DFT results

- In dangling bond (backed by two P and one O) with Si in place of the In near the interface of HfO2 on In-terminated InP(001), 1.0 Å inside InP from interface 2, where its bottom cation-terminated (001) surface meets HfO2: HISS (remark: one site in one model; a hybrid's energy for a metal is a doubtful reference; not checked against measurements) passivation reaction energy (negative if exothermic) exchanging atoms with Si and tetragonal In (Fermi level at mid-gap of InP) -0.94 eV